Simulation summary

Crystal; Symmetry; Functional; Remark; Mean electron mass [electron masses]
AlB2N2P; I-4m2; vdW-DF2; -; 0.46
sodium aluminum hafnium oxide NaAlHfO4; I-4; HSEsol; -; 0.54
palladium zinc oxide Pd3ZnO6; Cmmm; r²SCAN+rVV10; doubtful: the gap is so narrow that the bands may be inverted; 0.54
rubidium potassium zinc oxide RbKZnO2; I4mm; AK13; -; 1.19
barium beryllium tin oxide BaBeSnO4; Cm; PBEsol; -; 0.45
SrCaRuH6; F-43m; LDA; -; 0.66
K2Ba2AsP; P-4m2; PBEsol+SOC; -; 0.24
MgZrIrIn intermetallic; F-43m; LDA; -; 1.06
InGaAl4Sb6; P3m1; r²SCAN; -; 0.09
TiAuIn; F-43m; MS0; -; 0.68
magnesium zinc tungsten nitride MgZn2WN4; I-42m; PBEsol; -; 0.60
SrCaNI; P-3m1; mTASK; -; 0.65